First-principles data

HSE06 gives Zr2PdAuGa2 [P3m1, No. 156] (P3m1 atomic arrangement with 50% mixed pairs) (remark: doubtful: it includes the strain energy of another functional's geometry) a configurational energy relative to the ordered P-3m1 structure containing 25% unlike pairs of 6.848 meV/atom.